Computed values

At the LAK level, a substitutional Ta impurity at the Y site (Ta_Y) in tetragonal YB2C2 (P4/mbm) (1 in 8) (remark: doubtful: it includes the strain energy of another functional's geometry) shows a substitution energy of 3.85 eV.